Calculations on a sheet of BiSbSe2Te (R3m) (2 layers) with r²SCAN+D4 yield an electron affinity of 4.70 eV. With HISS, we obtain for the Ca$_{3}$TaN$_{3}$ (001) surface (Cmcm, orthorhombic) (7.6 Å slab) an IP of 3.31 eV. Calculations on the Y$_{2}$CuAl$_{3}$ (11$\bar{2}$0) surface (P3m1, trigonal) (6.6 Å slab) with HISS yield a mean density of states in a window of roughly ±0.2 eV centred on E$_{F}$ of 0.495 states/eV per atom. With HSE06, we obtain for the (110) surface of La3Pt2NiZnSn2 (Amm2) (7.8 Å film) a computed E$_{g}$ of 0.00 eV. With PBEsol, we obtain for a neutral P vacancy (site 1 of 2) in BaMnP2O7 (P-1) (44-atom cell) a net spin magnetization integrated over the cell of 15 μB and a max. atomic spin moment m$_{s}$ of 3.328 μB. With PBEsol, we obtain for Ta4Ru5Zn (P4/mmm) (remark: doubtful) a mean density of states in a window of roughly ±0.2 eV centred on E$_{F}$ of 0.817 states/eV per atom. Calculations on La$_{3}$Pd$_{6}$Zn$_{2}$Al (P$\bar{3}$m1, trigonal) with PBEsol yield a minimum optical phonon frequency ω$_{min}$ at the Γ point (imaginary modes negative) of 40.68 cm-1. With AM05, we obtain for Cu substituting for Ag in AuAgF6 (P312) (1 in 6) (remark: doubtful: it includes the strain energy of another functional's geometry) a ΔE$_{sub}$ of -0.61 eV. Calculations on a Sb$_{\mathrm{Se}}$ center in CsHSe (R3m, rhombohedral) (1 out of 16) with mBEEF (remark: doubtful: it includes the strain energy of another functional's geometry) yield a ΔE$_{sub}$ of 2.69 eV. With PBEsol, we obtain for NaLiZnO$_{2}$ (C2/m, monoclinic) (remark: without LO-TO splitting) a highest phonon wavenumber at q = 0 (without LO–TO splitting) of 599 cm-1. Calculations on a Sb$_{\mathrm{Te}}$ center in Mg$_{2}$TeCl$_{2}$ (R$\bar{3}$m, rhombohedral) (Sb doping level: 7.69%) with r²SCAN+D3(BJ) yield a cell parameter a of 3.895 Å, a c-axis lattice parameter of 27.34 Å, a ⟨d$_{NN}$⟩ (dopant site, 6-fold coordination) of 2.838 Å and a relative change in volume per atom of -0.256 %. Calculations on SrCaAu$_{2}$Sn$_{2}$ (P$\bar{3}$m1, trigonal) with PET-OMat-S (machine-learned potential) yield an elastic constant C$_{44}$ of 21.62 GPa, a Poisson's ratio from the Hill-averaged bulk and shear moduli of 0.261, a longitudinal acoustic velocity (polycrystalline average) of 3.250 km/s, a polycrystalline transverse sound velocity of 1.850 km/s and a Debye temperature Θ$_{D}$ from the average sound velocity of 206.5 K.